Computed values

compound & symmetry & method & wire grid polarizer contrast ratio at 193 nm [dB] & transmission of the wire grid at 193 nm [%] \\
\hline
SbTeSe₄ & P2/m & Meep, on r2SCAN+rVV10 & 7.8 & 27 \\
GeSiO₄ & I4̄ & Meep, on r2SCAN with the gap of HSE06 & 0.1 & 97 \\
MgRuF₆ & R3̄ & Meep, on r2SCAN with the gap of HSE06 & 16.8 & 41 \\
Ca₂AuN & Cmcm & Meep, on r2SCAN & 10.5 & 24 \\
TbTeBr & Pmmn & Meep, on r2SCAN with the gap of HSE06 & 36.0 & 27 \\
Co & Fm-3m & Meep, on r2SCAN & 14.1 & 25 \\
Sc2GeTe4 & R-3m & Meep, on r2SCAN with the gap of HSE06 & 7.5 & 22 \\
LiInO2 & I41/amd & Meep, on r2SCAN with the gap of HSE06 & 12.9 & 49 \\